Calculated properties

| crystal | symmetry | case | method | calculated electronic band gap [eV] | experiment |
|---|---|---|---|---|---|
| Ge3SiO8 | C2/m | +0.75% shear strain between [100] and [010] | DFT (r2SCAN) | 3.04 | - |
| CuAu-ordered GaAlN$_2$ | P$\bar{4}$m2 | -1% biaxial strain in the (001) plane | DFT (PBE) | 2.70 | - |
| Ga3AlP2As2 | R3m | - | DFT (PBE) | 0.95 | - |
| Ag$_2$PbO$_2$ | C2/c | +3% biaxial strain in the (001) plane | DFT (PBE) | 1.46 | - |
| RuNbO$_4$ | Cmmm | +2.4% biaxial strain in the (001) plane | DFT (LDA) | 0.00 | - |
| Pb$_2$ZrTiO$_6$ | R3m | - | rSCAN | 2.97 | - |
| InGaAl2O6 | R3 | - | HSE06@PBE | 4.48 | - |
| ScAlO3 | Cm | -3.6% uniaxial strain along [001] | DFT (r2SCAN) | 4.71 | - |
| Al$_3$PAs$_2$ | P3m1 | +1.5% biaxial strain in the (11-20) plane | HSE06@PBE | 1.95 | - |
| Si$_2$GeO$_6$ | C2 | +3% biaxial strain in the (001) plane | HSE06@PBE | 6.35 | - |
| antifluorite Li$_2$Te | Fm$\bar{3}$m | - | PBE0@PBE | 3.81 | - |
| SnWO5 | Pmn21 | - | HSE06@PBE | 2.42 | - |
| ZnCdO$_2$ | P4/mmm | - | DFT (PBEsol) | 0.00 | - |
| BaSrHf2O6 | Fm-3m, No. 225 | -3.6% isotropic strain within the (001) plane | HSE06@PBE | 5.38 | - |
| BaCaZr$_2$O$_6$ | Cmmm | - | GW (G0W0@PBE) | 4.66 | - |
| TiO$_2$ | Fd$\bar{3}$m | +2.25% biaxial strain in the (001) plane | DFT (PBE) | 3.31 | unstrained TiO2 (phase not stated): band gap = 3.05 eV (above 800 K) |